Computed values

When NbTaZrN3 in #15 is calculated with PET-MAD-S 1.6 (machine-learned potential) (remark: doubtful: the cells may differ in a second way, such as a distortion that only some of them made, so their differences needn't come from the stated change), the energy relative to the Imm2 order is -17.55 meV/atom.
When SnSi2Ge3 in #8 (ordered Cm structure) is calculated with PBE, the energy relative to the Imm2 order is 14.41 meV/atom.
We ran PET-OMat-S (machine-learned potential) on ordered Ba0.5Sr0.5TiO3 in #38 and found that its energy relative to the Imm2 order is -6.095 meV/atom.
When GeSc2Se2Te2 in #1 is calculated with PBEsol, the energy relative to the Imm2 order is 28.73 meV/atom.
When AlGa2P3 in #8 is calculated with PET-OMat-S+D3(BJ) (machine-learned potential), the energy relative to the Imm2 order is -0.193 meV/atom.
We ran r2SCAN on Hg3S2Se in #8 (remark: doubtful: it includes the strain energy of another functional's geometry) and found that its energy relative to the Imm2 order is 1.727 meV/atom.
When TaWTiC3 in #12 is calculated with r2SCAN (remark: doubtful: it includes the strain energy of another functional's geometry), the energy relative to the Imm2 order is 3.613 meV/atom.
We ran PBEsol+D3(BJ) on BaSrPb2O6 in Pmma (Pmma order with 33% unlike pairs) (remark: doubtful: it includes the strain energy of another functional's geometry) and found that its energy relative to the Imm2 order is 2.234 meV/atom.
When AlGa2Sb3 in #9 is calculated with PBE0 (remark: doubtful: it includes the strain energy of another functional's geometry), the energy relative to the Imm2 order is -0.015 meV/atom.
When In2GaP3 in Cm (P1 order) is calculated with r2SCAN (remark: doubtful: it includes the strain energy of another functional's geometry), the energy relative to the Imm2 order is 8.571 meV/atom.
We ran AM05 on Al2ScGaO6 in #51 (ordered, space group Pmma, 33% unlike pairs) (remark: doubtful: it includes the strain energy of another functional's geometry) and found that its energy relative to the Imm2 order is -3.683 meV/atom.
When Al3P2As in #8 is calculated with PBE0 (remark: doubtful: it includes the strain energy of another functional's geometry), the energy relative to the Imm2 order is 1.801 meV/atom.
When ordered Ta0.75Nb0.25N in #12 is calculated with PBE (remark: doubtful: it includes the strain energy of another functional's geometry), the energy relative to the Imm2 order is -0.349 meV/atom.
We ran MS2 on In2Ga2AlP5 in C2 (C2 order) (remark: doubtful: it includes the strain energy of another functional's geometry) and found that its energy relative to the Imm2 order is -0.784 meV/atom.
When GaAl2Sb3 in Cc is calculated with PET-MAD-S 1.6 (machine-learned potential), the energy relative to the Imm2 order is -0.075 meV/atom.
When Ga3PAs2 in #8 is calculated with GFN1-xTB (tight binding), the energy relative to the Imm2 order is 0.865 meV/atom.
We ran HSE06 on ordered Sr3Sn0.5Ge0.5O in #51 (ordered, space group Pmma, 67% unlike pairs) (remark: doubtful: it includes the strain energy of another functional's geometry) and found that its energy relative to the Imm2 order is 2.449 meV/atom.
When Zn2MgS3 in #9 is calculated with LDA, the energy relative to the Imm2 order is -0.398 meV/atom.
When AlGaInP3 in #20 is calculated with PW91 (remark: doubtful: it includes the strain energy of another functional's geometry), the energy relative to the Imm2 order is 0.722 meV/atom.
We ran PET-MAD-S 1.6 (machine-learned potential) on Zn2CdSe3 in #8 (ordered Cm structure) and found that its energy relative to the Imm2 order is 9.532 meV/atom.
When Al2LuLaO6 in #51 (ordered, space group Pmma, 33% unlike pairs) is calculated with PBE, the energy relative to the Imm2 order is 6.824 meV/atom.
When MgZn2O3 in Cc is calculated with PBE, the energy relative to the Imm2 order is 0.026 meV/atom.
When AlGa2N3 in #9 is calculated with PBE, the energy relative to the Imm2 order is -0.296 meV/atom.
When Al3AsSb2 in #9 is calculated with PBE (remark: doubtful: it includes the strain energy of another functional's geometry), the energy relative to the Imm2 order is -2.242 meV/atom.
When Ga3AsSb2 in Cc (P1 order) is calculated with PBEsol, the energy relative to the Imm2 order is -2.058 meV/atom.
When Cd3SSe2 in #8 is calculated with PBE, the energy relative to the Imm2 order is 1.658 meV/atom.
We ran PBE+D3 on Al3PAs2 in #9 (remark: doubtful: it includes the strain energy of another functional's geometry) and found that its energy relative to the Imm2 order is -0.525 meV/atom.
When MgAl2HfO6 in Pmma (Pmma order with 33% unlike pairs) is calculated with MACE-MPA-0 (machine-learned potential), the energy relative to the Imm2 order is 43.47 meV/atom.
We ran LDA on In3AsSb2 in #9 (ordered, space group P1, 56% unlike pairs) (remark: doubtful: it includes the strain energy of another functional's geometry) and found that its energy relative to the Imm2 order is -1.390 meV/atom.
When Zn3S2Se in #9 is calculated with PET-OMAD-S (machine-learned potential), the energy relative to the Imm2 order is -0.309 meV/atom.
When Al2GaP3 in Cc is calculated with revPBE (remark: doubtful: it includes the strain energy of another functional's geometry), the energy relative to the Imm2 order is -0.011 meV/atom.
When SnGe2C3 in #8 is calculated with revPBE (remark: doubtful: it includes the strain energy of another functional's geometry), the energy relative to the Imm2 order is 17.29 meV/atom.